* 4H-silicon carbide, Ti-vacancy pair (Ti_Si–V_C), 4H polytype, charge -2, on the C site with 4 Si at 1.88 to 1.90 Å and the Si site with 4 C at 1.88 to 1.89 Å, atom: Si with 3 C at 1.92 to 1.96 Å and 1 Ti at 2.64 Å, 1.8 Å from the defect: r2SCAN ΔSCF (remark: such values missed their lab check; the frozen core may make Si's shifts 10 to 20% too large) core-level Si 2p binding-energy shift (relative to the same site in the perfect crystal) -1.67 eV, core-level Si 2p binding-energy shift (relative to the mean over Si's sites in the perfect crystal) -1.69 eV, initial-state part of the Si 2p shift (relative to the same site in the perfect crystal) -1.26 eV, final-state (screening) part of the Si 2p shift (relative to the same site in the perfect crystal) -0.41 eV
* a-InGaO (In:Ga = 2:1), O atom (neighbours Ga at 1.81 Å (which has 4 O), In at 2.05 Å (6 O), In at 2.08 Å (6 O); 3.52 Å from the defect) at an O vacancy (charge +2; the missing O was bonded to 2 In and 1 Ga; nearest metals Ga at 1.9 Å, In at 2.5 Å, In at 2.8 Å, In at 3.2 Å and In at 3.6 Å): DFT (r2SCAN) (remark: not checked against measurements; a learned potential made the glass; includes a lasting rearrangement of the glass; without the cell's charged background, about 0.2 eV higher per unit of positive charge; with the core hole its sign may differ) initial-state O 1s binding-energy shift (relative to its element's mean in the defect-free film) -0.59 eV, initial-state O 1s binding-energy shift (relative to the same atom without the defect) -0.81 eV
* reaction Ni(CH2CHCH2)2* → Ni(CH2CHCH2)* + CH2CHCH2* on Ni-terminated δ-Ni2Si(100) (axes b < a < c) precovered with 22.9 Ni per nm², 1.05 nm² cell: r2SCAN+rVV10//rev-vdW-DF2 (remark: the same calculation in rev-vdW-DF2 missed its lab check on clean surfaces' barriers; may include the slab's own magnetism; no saddle, as the path falls straight to the products) energy of the proposed path's top relative to the gas-phase reactant -3.69 eV
* bare (111) surface of cubic bixbyite Y₂O₃, Cl atom (in Cl3Hf; bonded to Hf) of reacted HfCl4 (split into Cl3Hf (on O and Y) and Cl (on Y)), coverage 0.52 per nm²: r2SCAN+rVV10 (remark: other products may be lower) bond length Cl-Hf 2.37 Å, height above the adsorbate-free surface's top heavy atom 2.9 Å
* fluorinated α-phase Al₂O₃(0001) with 10.2 F per square nanometre, top Al atom (originally bonded to 3 F and 3 O) carrying 2 HCOO (the surface has 2 F fewer), in a rebuilt form of the surface, 1.37 nm² cell: r2SCAN+rVV10 (remark: the surface has many rebuilt forms, and lower ones may exist) outward displacement of the Al atom 0.10 Å
* TiO₂ (anatase, 16 f.u.) with Ti partially replaced by 2 In and 1 Mo, lowest arrangement found, stress-free, space group P-4m2, the ideal anatase cell's axes a ≤ b: DFT (LDA) (remark: not checked against measurements) lattice constant a 3.766 Å, lattice constant b 3.766 Å, lattice constant c 9.751 Å, volume per formula unit 34.57 Å³
* wurtzite GaN (P63mc), In on Ga's site next to interstitial F, in its lowest form at each charge: hybrid DFT (HSE06) (remark: not checked against measurements) lowest principal value of the elastic dipole (positive if it expands the crystal) (charge -1, Fermi level at the valence band top) 17.6 eV, middle principal value of the elastic dipole (positive if it expands the crystal) (charge -1, Fermi level at the valence band top) 18.6 eV, highest principal value of the elastic dipole (positive if it expands the crystal) (charge -1, Fermi level at the valence band top) 19.5 eV
* silicon substituted on the hafnium site at the 180° domain wall on (010) in ferroelectric Pca2_1 HfO₂, with the tetragonal pattern kept and the polar layers in register, at -2% biaxial strain across the polar axis, charge 0, defect at (0, 0, 0) of the non-polar parent's cell, one defect per 52 Å² of wall, wall moving with oxygen staying in its cation tetrahedron: r2SCAN on r2SCAN+rVV10 geometries (remark: not checked against measurements; the wall slides freely from some places; a well on the path isn't counted) highest overall climb for the wall to pass the defect (easier direction) 0.896 eV, highest overall climb for the wall to pass the defect (harder direction) 0.897 eV
* oxygen interstitial (O_i) in amorphous In-Zn oxide with In:Zn = 2:1: HISS (remark: a learned potential made the glass; not checked against measurements; it may sooner change its charge at most sites; a lower hop is often missed) standard deviation over sites of the lowest single-hop barrier (charge -2, the spare oxide ion moves on) 0.40 eV, standard deviation over sites of the lowest single-hop barrier (charge 0, the O-O bond passes to another pair of O) 0.36 eV
* amorphous hydrogenated silicon with 10 at.% hydrogen content (simulated as H₁₂Si₁₀₈), reaction Si-Si + HBr → Si-Br + H-Si of one molecule with one Si-Si bond, at one 2.33 Å bond picked for a low transition state, with the attacked Si bonded to 4 Si, and the leaving Si to 4 Si at angles of 89°, 111° and 134° to the bond: transition-state theory on r2SCAN+rVV10 (remark: not checked against measurements; a learned potential made the glass; other bonds change too; some cells of the glass have a lower form; the attacked bond doesn't fully break; no tunnelling or back reaction) log10 of the rate per bond in s⁻¹ (in equilibrium with the gas at 1 bar, 400 °C) 6.9, log10 of the rate per bond in s⁻¹ (in equilibrium with the gas at 1 bar, 900 °C) 6.7
* monoclinic hafnium oxide (P2₁/c), Be on the Hf site (Be_Hf), charge -1, spin 1/2, about C1 symmetry, nucleus: Hf with 7 O at 2.02 to 2.34 Å, 2.11 Å from the atom with the most spin: hybrid DFT (HSE06) (remark: this charge is never the stable one; the isotropic part lacks core polarization) isotropic ¹⁷⁷Hf hyperfine coupling a -33.5 MHz, axial ¹⁷⁷Hf hyperfine coupling b (A∥ = a + 2b) 1.07 MHz
* aqueous-phase [Zr(H₃SiO₄)₂(OH)₃(H₂O)]−, distorted octahedral, singlet, ligand bound by 2 O, protonated at O ×6; ligand, in any protonation state: silicate: B3LYP-D4/C-PCM with no outer waters O-H bond length of the most positive H 0.969 Å, zero-point energy 416.2 kJ/mol, coordination number of Zr 6
* complexation equilibrium [Co(H₂PO₄)(H₂O)₅]²⁺ + H₂PO₄⁻ ⇌ [Co(H₂PO₄)₂(H₂O)₄]⁺ + H₂O in water, ligand, in any protonation state: phosphate: PBE0-D3(BJ)/SMD//B3LYP-D4 with 12 explicit outer waters (remark: the same calculation in ωB97M-V/SMD missed its lab check; the method's mean absolute error on like measurements is 3.3 log units; a structure keeps a stray imaginary mode) log10 of the binding constant at 25 °C 4.1
* CH₃C(CH₂)CH₃ on Si-terminated tetragonal WSi₂(112) with 14.5 preadsorbed Si atoms/nm², 1.24 nm² cell: r2SCAN+rVV10//rev-vdW-DF2 (remark: the same calculation in rev-vdW-DF2 missed its lab check on clean surfaces; the surface itself rearranges; an adsorbed state may be short-lived; the search may have missed a lower arrangement of the layer) adsorption energy (negative if bound) -2.21 eV, change in adsorption energy from the clean surface (positive if weaker) -0.78 eV
* cubic aluminum (Fm3̄m), Ga diffusion by exchange with a vacancy, on Al's site, paired with a vacancy of Al: PBEsol on r2SCAN geometries (remark: not checked against measurements) migration barrier (in all three dimensions) 0.64 eV, top of the highest hop in which the guest moves (above the lowest guest-vacancy pair) 0.40 eV, solute-vacancy binding energy (positive if they attract) 0.07 eV
* the aqueous cleavage of the Si-F bond of Si(SiH3)3-F (a cluster model of silicon after a halogen's etch) by HO2⁻ (keeping its O-O bond), 3 further explicit waters, etchant at 1 mol/L, an alternative to the lowest path found, associative path: LC-ωPBE-D3(BJ)/SMD//B3LYP-D4 (remark: this method missed its lab check; rough, as a constrained structure stands in for a saddle) Gibbs energy barrier at 25 °C (largest rise from the reactants or any minimum reached first) 37.6 kJ/mol